DFT results

formula	case	functional	remark	orders of magnitude by which uptake on Mo(110) is faster than on SiO2 at 250 °C	orders of magnitude by which uptake on Mo(110) is faster than on SiO2 at 400 °C
clean Mo(110) surface versus an a-SiO2 surface with 4.1 OH groups per nm²	initial uptake of MoCl5 after the inhibitor pyrrole (100 Pa; a full layer wherever it stays), precursor supplied at 10 Pa	transition-state theory on r²SCAN+rVV10 (no better than guessing on published processes)	this method missed its lab check on sticking probabilities; first steps on ideal surfaces, not a film's selectivity; one patch of a glass that a learned potential made; the slab has a lower form; this approach missed its lab check on selectivity; uptake on Mo(110) is rough; uptake on SiO2 is rough	1.0	0.8